gaseous Rh(EtCp)(cod), name: (1,5-cyclooctadiene)(ethylcyclopentadienyl)rhodium / ωB97X-D3(BJ) / length of the shortest bond between central Rh and ligand C 2.092 angstrom / maximum Rh–C distance (central atom to ligand) 2.282 angstrom / EtCp-Rh-cod angle 178 degrees
*CH2CHCH(CH2)O → *CH2CHCHCH2 + *O over Ir(111) / optB88-vdW//rev-vdW-DF2 (remark: the same calculation in rev-vdW-DF2 missed its lab check) / activation energy from the adsorbed reactant 1.00 eV
NiSi2 [Fm-3m], randomly placed Ni vacancies, 2.9 per 100 lattice sites, or 9% of the Ni sites / r²SCAN on PBEsol geometries / N(EF) 0.29 states/(eV atom)
gaseous WHF4, name: tetrafluorohydridotungsten / binary-encounter-Bethe (BEB) theory on Hartree-Fock orbitals with an ωB97M-V threshold (remark: not checked against measurements; Hartree-Fock's electronic state may differ from DFT's) / total ionisation cross section σ_ion for 70 eV electrons 7.04 Å² / total ionisation cross section σ_ion for 100 eV electrons 7.63 Å² / total ionisation cross section σ_ion for 200 eV electrons 7.10 Å² / total ionisation cross section σ_ion for 500 eV electrons 4.74 Å² / total ionisation cross section σ_ion for 1000 eV electrons 3.03 Å²
single adsorbed Mo atom on Mo(110) surface-alloyed with W to 25% of the top layer / PBEsol (remark: the same calculation in r2SCAN+rVV10 missed its lab check on metal adatoms; the added element's arrangement is assumed) / adsorption energy relative to the free atom (negative = bound) -5.962 eV
an isolated pair of neutral Xe and Hg atoms, lowest electronic state found, positive if the Hg end is positive / scalar-relativistic r²SCAN / μ at 1.5 Å separation -3.96 D / μ at 1.6 Å separation -3.97 D / μ at 1.8 Å separation -3.91 D / μ at 2 Å separation -3.65 D / μ at 2.2 Å separation -3.20 D / μ at 2.4 Å separation -2.66 D
orthorhombic PtSi [Pnma], free-standing 0.86 nm diameter [010] nanowire, modeled as a periodic Pt7Si7 cell of 14 atoms / RPBE on rescaled r²SCAN geometries (remark: this method missed its lab check on elements' work functions; partly reconstructed from the ideal cut) / workfunction ϕ 4.65 eV
Rh [Fm-3m], free-standing 1.14 nm thick (100) film, 6 atomic layers / PBEsol on rescaled r²SCAN geometries (remark: this method missed its lab check on elements' work functions) / workfunction ϕ 5.22 eV
gaseous triaz, name: the neutral radical of the 1,3-diisopropyltriazenido ligand / B2GP-PLYP-D3(BJ)//ωB97X-D3(BJ) / adiabatic IE 6.20 eV / AEA 2.00 eV
bare amorphous InGaZnO4, Si atom (in C6H16NSi; bonded to 2 H and N, and to O of the surface) of reacted SiH3(NiPr2) (split into C6H16NSi (on Ga and O) and H (on Zn)), coverage 0.86 per nm² / r²SCAN ΔSCF on r²SCAN+rVV10 geometries (remark: not checked against measurements; one small patch, and a learned potential made the glass; other products may be lower) / Si 2p3/2 binding energy shift relative to Si bonded to 3 H and N in gas-phase SiH3(NiPr2) 1.20 eV / initial-state part of the Si 2p3/2 shift (relative to Si bonded to 3 H and N in gaseous SiH3(NiPr2)) 2.20 eV / final-state (screening) part of the Si 2p3/2 shift (relative to Si bonded to 3 H and N in gaseous SiH3(NiPr2)) -1.00 eV
the reaction cyclo[C(CC)CCCCHCH]* → CCHCHC(CC)CC* on Ru(10-11) / rev-vdW-DF2 (remark: this method missed its lab check) / activation energy from the adsorbed reactant 0.78 eV
HF-assisted hydrolysis of the Si–F bond in Si(OSiH3)2(OH)–F (a cluster model of fluorinated SiO2) in aqueous solution, 3 extra explicit H2O, [etchant] = 1 M, associative alternative to the lowest pathway found / r²SCAN-D4/SMD//B3LYP-D4 (remark: this method missed its lab check) / free energy of activation ΔG_act (25 °C, max. rise from reactants or any prior minimum) 75.6 kJ/mol